Formula	Symmetry	Case	Method	Remark	Result
low-density amorphous InGaZnO4 (5.53 g/cm³)	-	O atom (bonded to 1 In and 2 Ga at 1.85 to 2.21 Å), defect-free quenched configuration #3	r2SCAN with semicore states	such values missed their lab check; a learned potential made the glass	¹⁷O NMR quadrupolar coupling parameter C_Q 4.28 MHz
gas-phase dissociative ionization e⁻ + nPrCOOH → CH3CH2CHC(O)OH + H⁺ + 2 e⁻	-	parent molecule: butyric acid	r2SCAN-D4//ωB97X-D3(BJ)	-	thermochemical threshold Eth(0 K) 17.31 eV
*N2H4 → *NH2NH + *H on Mo(110) predosed with fluorine to 10.7 atoms nm⁻²	-	supercell area of 1.12 nm²	harmonic transition-state theory on r2SCAN+rVV10//rev-vdW-DF2	the same calculation in rev-vdW-DF2 missed its lab check on clean surfaces' barriers; the layer has a lower arrangement that the search missed; the layer rearranges into a higher form than its reference, and a lower one may exist	log10 of the forward rate constant in s⁻¹ at 200 °C 5.4; log10 of the forward rate constant in s⁻¹ at 300 °C 6.8; log10 of the forward rate constant in s⁻¹ at 400 °C 7.7; log10 of the backward rate constant in site⁻¹ s⁻¹ at 300 °C and unit coverages -1.7
surface-fluorinated (-111)-oriented monoclinic HfO2 (fluorine areal density 18.3 nm⁻²)	-	C atom (bonded to 2 C and N) of intact adsorbed aniline, at a coverage of 0.76/nm²	r2SCAN ΔSCF on r2SCAN+rVV10 geometries	not checked against measurements; the surface is metastable, as it has a lower form; a bond of the surface opens	C 1s XPS chemical shift with respect to aniline in the gas phase (C bonded to N and 2 C) 0.81 eV; initial-state part of the C 1s shift (relative to C bonded to N and 2 C in gaseous aniline) 1.96 eV; final-state (screening) part of the C 1s shift (relative to C bonded to N and 2 C in gaseous aniline) -1.15 eV
tetragonal (P42/nmc) ZrO2 doped with 18.8 at.% Ge (cation basis)	-	zero pressure, one Zr26Ge6O64 SQS	hybrid DFT (HSE06)	not checked against measurements; the tetragonal cell is distorted, and is tetragonal only on average	one third of the trace of the optical dielectric tensor 4.53
clean W(110)	-	reaction HfCp(NMe2)3 → C11H22HfN3* + H* (by C-H scission; HfCp(NMe2)3 = (cyclopentadienyl)tris(dimethylamido)hafnium) at a full inhibitor layer of trimethoxy(propyl)silane (bound by Si(nPr)(OMe)3 → SiC5H13O2* + CH2O* + ½ H2; 2.0 per nm²), surface cell area 1.48 nm²	r2SCAN+rVV10	the inhibitors move aside, over an unknown barrier	d(C–H) of the reacting pair at the TS 1.70 Å; d(H–W) of the reacting pair at the TS 1.84 Å; d(C–W) of the reacting pair at the TS 2.71 Å
zinc-blende GaAs	F-43m	F on As's site, charge 0, atom: Ga with 4 As at 2.43 to 2.47 Å, 4.8 Å from the defect	r2SCAN ΔSCF	such values missed their lab check, which had only other elements; one k-point can split like atoms by about 0.3 eV	Ga 2p core-level shift relative to the perfect crystal -0.14 eV; initial-state component of the gallium 2p XPS chemical shift, referenced to the defect-free host -0.13 eV; final-state contribution to the Ga 2p core-level shift relative to the perfect crystal -0.01 eV
excess Ca atom dissolved in methylated organosilicate (SiCOH), one –CH3 per Si	-	Fermi level at the middle of the band gap	HSE06 on r2SCAN geometries	not checked against measurements; the glass is a bond-switching model	energetically favored charge state 2 e